Computed values

formula	symmetry	system	theory	remark	result
FeNiCu (11-20)	P3m1	5.0 Å slab	PBEsol	-	avg. NN distance rNN 2.385 Å; geometric slab thickness excluding atomic radii 3.605 Å; minimum nearest-neighbour distance 2.366 Å
Zr2S3Se	P3m1	-	LDA	doubtful	density of states within about 0.4 eV of the Fermi energy 0.309 states/eV per atom
Sn4SiGe5	R3m	-	r2SCAN	-	ΔHf 0.1 eV per atom
CoAl3 (11-20)	R-3m	7.0 Å slab	r2SCAN	-	computed energy band gap 0.0 eV
beta-TaNO (001)	-	10.3 Å slab	PBE	-	surface energy 1.6 J/m²
InSbSeTe2	Pm	-	PET-MAD-S 1.6+D3(BJ) (machine-learned potential)	-	Debye temperature from elastic wave velocities 168.4 K
Na2CdCl4	Pbam	-	PW91	doubtful: it includes the strain energy of another functional's geometry	ΔHf -1.6 eV per atom
SnSi3C2Ge2	Pm	P dopant on a C site (P_{C}) (next to 3 Si and 1 Sn), x_P = 12.5%	PBEsol	-	density of states within about 0.4 eV of the Fermi energy 0.114 states/eV per atom
MgSnAs2 (11-20)	R3m	8.6 Å slab	PBE	-	E_vac − E_CBM 4.5 eV
LaYO3 (11-20)	P3m1	3.8 Å slab	PBE	doubtful: it includes the strain energy of another functional's geometry	surface energy 0.9 J/m²
Ti2HfCN2	Imm2	-	PBEsol	-	a 3.082 Å; unit-cell parameter b 4.334 Å; length of lattice vector c 9.250 Å
HfSnGeSiO8	Pmmm	-	MACE-MPA-0 (machine-learned potential)	-	Debye temperature from elastic wave velocities 593.9 K